Simulation summary

r2SCAN molecular dynamics run on adsorbate-free Mo(110), one impact of a neutral 25 eV Kr atom, incident along the normal, on a line that passes 0.87 Å from Mo at the top and 0.84 Å from Mo 2.1 Å below the top, slab at 0 K, at the moment of the greatest force on the projectile (remark: one trajectory, not a mean) finished: force on the projectile = 39.9 eV/Å, distance from the projectile to the nearest Mo atom = 1.76 Å, depth of the projectile (below the host's highest atom, negative above it) = -1.30 Å, kinetic energy of the projectile = 7.90 eV
optB86b-vdW run on AbbA BaaB-stacked GaSe-type In2SSe bilayer, upper layer Se-In-In-S and lower layer S-In-In-Se from the bottom, sites lettered from the bottom, anions in capitals (remark: not checked against measurements; sensitive to the choice of valence shells) finished: interlayer spacing between the facing atomic planes = 3.092 Å